DFT results

Co3Cu7 (Cm) (on the lattice of Rh3Cu7) was studied in HSE06 hybrid DFT, where its computed band gap equals 0.00 eV.